Crystal; Space group; Theory; Silver electric field gradient (Vzz) [×10²¹ V/m²]; (Vxx − Vyy)/Vzz at the Ag site; Iodine electric field gradient (Vzz) [×10²¹ V/m²]; (Vxx − Vyy)/Vzz at the I site; Magnitude of the I quadrupole coupling constant [MHz]; Highest pure quadrupole resonance frequency of iodine [MHz]
monoclinic Al2AgTe3I; No. 8; r2SCAN+rVV10; -4.97; 0.37; 42.7; 0.70; 710; 197